Calculated properties

[spin-polarized r2SCAN+rVV10 on geometries relaxed without spin] shorted Hf0.5Zr0.5O2-based FeCAP (Pca21 phase, (001) orientation) with CoSi2(001) electrodes terminated by cobalt, 8 cation planes thick, ordered alloy, fluorite-type CoSi2 strained to fit the film, abrupt single-domain model, polarization counted from cubic fluorite, polarized from bottom to top, with one O moved from the film's outermost layer into the electrode at the bottom interface, one per 53 Å², neutral cell (remark: not checked against measurements; the electrode is strained by up to 5.1%; an unfinished lab check has two electrodes in the wrong order): energy cost of moving the O atom from the film into the electrode = 2.77 eV
[RPBE on r2SCAN+rVV10 geometries] a shorted capacitor of polar (Pca21) Hf0.5Zr0.5O2 (001) between Pt(111) electrodes, 8 cation planes thick, ordered alloy, fcc Pt strained to fit the film, abrupt single-domain model, polarization counted from cubic fluorite, polarized from bottom to top, with one O moved from the film's outermost layer into the electrode at the top interface, one per 53 Å², neutral cell (remark: not checked against measurements; the electrode is strained by up to 5.7%; an unfinished lab check has two electrodes in the wrong order): energy cost of moving the O atom from the film into the electrode = 3.75 eV